K2MgCdF6 (space group P4/mmm); r2SCAN; magnetic moment 0.0 Bohr magnetons per atom
Th6O6Te5Cl2 (space group I4mm); r2SCAN+rVV10; magnetic moment 0.0 Bohr magnetons per atom
CsMg2AuBi2 (space group I4/mmm); r2SCAN+rVV10; magnetic moment 0.0 Bohr magnetons per atom
Cs3Zn4Sb5O18 (space group P-62c); r2SCAN+rVV10; magnetic moment 0.0 Bohr magnetons per atom
CoSCl (space group P6_3mc); r2SCAN+rVV10; magnetic moment 0.0 Bohr magnetons per atom
Ti3SnB4 (space group Pmmm); r2SCAN; magnetic moment 0.0 Bohr magnetons per atom
TlBiTeI2 (space group P21/m); rev-vdW-DF2; magnetic moment 0.0 Bohr magnetons per atom
Ba2MnIF5 (space group C2/m); HSE06; magnetic moment 0.0 Bohr magnetons per atom
TlCrF3 (space group Pm-3m); r2SCAN; magnetic moment 0.8 Bohr magnetons per atom
CrMn3B4 (space group Pm); PBE; magnetic moment 0.7 Bohr magnetons per atom
RbBaCu2Te4 (space group P4mm); r2SCAN; magnetic moment 0.0 Bohr magnetons per atom
ZnMn6O7 (space group R-3); r2SCAN+U; magnetic moment 0.0 Bohr magnetons per atom
TlZnCl3 (space group Cmcm); r2SCAN; magnetic moment 0.0 Bohr magnetons per atom
CeV2O7 (space group Cmc2_1); r2SCAN; magnetic moment 0.0 Bohr magnetons per atom
B2C (space group P4/mmm); HSE06; magnetic moment 0.0 Bohr magnetons per atom
CsPt2Te3 (space group R-3m); r2SCAN+rVV10; magnetic moment 0.0 Bohr magnetons per atom
Li9Mn2P4Cl (space group I4/m); r2SCAN+rVV10; magnetic moment 0.0 Bohr magnetons per atom
LaZn4 (space group Cmcm); PBE; magnetic moment 0.0 Bohr magnetons per atom
SrTa2O6 (space group P-31m); PBE; magnetic moment 0.0 Bohr magnetons per atom
Li2ZnS2 (space group P3m1); r2SCANh; magnetic moment 0.0 Bohr magnetons per atom
CaYNiSi2 (space group C2/m); r2SCAN; magnetic moment 0.0 Bohr magnetons per atom
LiBO2 (lithium metaborate) (space group Pmc2_1); HSE06; magnetic moment 0.0 Bohr magnetons per atom
Re2BeSi3 (space group I4_1md); r2SCAN; magnetic moment 0.0 Bohr magnetons per atom
KSrAlH6 (space group F-43m); r2SCAN; magnetic moment 0.0 Bohr magnetons per atom
Sr5Sn2P6 (space group Pbam); r2SCAN; magnetic moment 0.0 Bohr magnetons per atom
Mn3O4(OH)4 (space group P1); r2SCAN+rVV10; magnetic moment 0.2 Bohr magnetons per atom
beta-lithium zirconium chloride; r2SCAN; magnetic moment 0.0 Bohr magnetons per atom
Li5VF8 (space group Cmmm); r2SCAN+U (remark: the magnetic order is undecided); magnetic moment 0.1 Bohr magnetons per atom
ordered Ba1.5Sr7.5Ni (space group R3m); r2SCAN; magnetic moment 0.0 Bohr magnetons per atom
Hf2Al4C5 (space group R-3m); r2SCAN; magnetic moment 0.0 Bohr magnetons per atom
AcRu2Ga2 (space group I4/mmm); PBEsol; magnetic moment 0.0 Bohr magnetons per atom
CsLu3As2Se2 (space group R-3m); r2SCAN; magnetic moment 0.0 Bohr magnetons per atom